Computed values

Crystal  Symmetry  Case  Theory  Result
TaNbS4  P-3m1  -  r2SCAN  density of states within about 0.4 eV of the Fermi energy 0.650 states/eV per atom
Be$_2$STe  Pmc2$_1$, #26  -  r2SCAN-L  formation energy -0.73 eV/atom
CoVO$_3$F  Cmc2$_1$, #36  -  PBE+U  atomic volume 11.1 Å³/atom
RePt$_3$  P6$_3$/mmc, #194  -  SevenNet-0 (machine-learned potential)  formation energy -0.10 eV/atom
PbSnSe$_2$  Amm2, #38  -1% [010] uniaxial strain  rev-vdW-DF2  total energy per atom referenced to zero strain 0.509 meV atom⁻¹; uniaxial stress (+ tensile, − compressive) -0.511 GPa
Ti$_6$O  P$\bar{3}$1m, #162  -  PBEsol+DMFT  largest screened d-shell local moment in the paramagnetic phase 0.131 μ_B; maximum short-time (τ = 0) d-shell moment 1.650 μ_B; effective mass enhancement 1.249
Fe$_2$Ga$_3$  P$\bar{3}$m1, #164  -  HSE06  density of states within about 0.2 eV of the Fermi energy 0.175 states/eV per atom; spin polarization P close to the Fermi level -14.32 %; largest atomic spin magnetic moment 2.707 μ_B
HfZrCo$_2$Zn$_2$  Amm2, #38  -  PBEsol  density of states within about 0.2 eV of the Fermi energy 0.564 states/eV per atom